DFT results

With r²SCAN, we obtain for tetragonal LaNiRhGaSb [P4/nmm] a shear modulus μ of 51.0 GPa, an E-modulus of 134 GPa, a Poisson's ratio of 0.31, a ρ_calc of 8.48 g cm⁻³, a hydrostatic bulk modulus of 118 GPa and a universal anisotropy of 0.35.
With r²SCAN, we obtain for orthorhombic GdCoB4 [Pbam] a magnitude of C_Q(Co) of 58.8 MHz and a highest NQR transition frequency for Co of 12.4 MHz.
Calculations on monoclinic Zr2FeGe2 [C2/m] with r²SCAN yield a minimum Fe–Ge interatomic distance of 2.34 angstrom and a minimum Zr–Ge interatomic distance of 2.76 angstrom.
Calculations on La8Ag2In [C2/m] with r²SCAN yield a hyperbolic bandwidth of 0.00 eV and a mean ε2 over 800–2500 nm (interband only, no Drude term) of 51.
With r²SCAN, we obtain for orthorhombic Ti4N [Cmmm] a resistivity × MFP, worst axis of 29.7 ×10⁻¹⁶ Ω m².
With r²SCAN, we obtain for tetragonal Nb3Ge2 [P4/mbm] (remark: metallic, and in good metals electrons carry most of the heat) an electronic heat conductivity λ_e at room temperature by the Wiedemann–Franz–Lorenz law of 11 W/mK, a K/μ of 1.93, a longitudinal sound velocity v_L of 6.14 km/s, a transverse sound velocity of 3.40 km/s, an average acoustic velocity of 3.79 km/s, a Debye characteristic temperature of 441 K and a theoretical minimum κ_L of 1.1 W/mK.
With r²SCAN, we obtain for tetragonal CsRu2As2 [I4/mmm] a cesium electric field gradient (V_zz) of -10.6 ×10²¹ V/m², a (V_xx − V_yy)/V_zz at the Cs site of 0.00, a magnitude of C_Q(Cs) of 0.878 MHz, a highest NQR transition frequency for Cs of 0.188 MHz, a ruthenium electric field gradient (V_zz) of 3.57 ×10²¹ V/m² and a (V_xx − V_yy)/V_zz at the Ru site of 0.00.
Calculations on Nowotny–Juza LiCdAs with r2SCAN shifted to the HSE06 gap yield a refractive index in the long-wavelength limit of 3.28, an ε_∞ of 10.8, a 589 nm refractive index of 3.58, a direct-transition absorption onset at α = 1 × 10⁴ cm⁻¹ of 0.73 eV, a theoretical absorption onset energy minus bandgap of 0.05 eV and a direct-transition absorption onset at α = 10 × 10⁴ cm⁻¹ of 1.99 eV.
Calculations on monoclinic TlCeBr4 [C2/c] with r2SCAN+U yield a 4p orbital population per Br atom (occupied states) of 5.4 and an occupied Br 4p band center relative to the valence band maximum of -2.16 eV.
With r2SCAN+rVV10, we obtain for triclinic C13H17NO3S3 [P-1] a minimum H–O interatomic distance of 0.98 angstrom, a minimum H–N interatomic distance of 1.02 angstrom, a minimum C–H interatomic distance of 1.08 angstrom, a closest C–C contact distance of 1.38 angstrom, a minimum O–S interatomic distance of 1.44 angstrom and a minimum C–S interatomic distance of 1.76 angstrom.
With r²SCAN, we obtain for orthorhombic SrSiO3 (strontium metasilicate) [Pna21] a hole effective mass along b of 8.1 m_e, an effective hole mass parallel to a of 14 m_e and a c-axis hole effective mass of 15 m_e.
Calculations on trigonal Ba2Pt4InSn [P-3m1] with r²SCAN yield a barium 5d density of states at the Fermi energy per eV per barium atom of 0.28, a platinum 5d density of states at the Fermi energy per eV per platinum atom of 0.25, an indium 5s density of states at the Fermi energy per eV per indium atom of 0.068, an indium 5p density of states at the Fermi energy per eV per indium atom of 0.47, a tin 5s density of states at the Fermi energy per eV per tin atom of 0.044 and a tin 5p density of states at the Fermi energy per eV per tin atom of 0.52.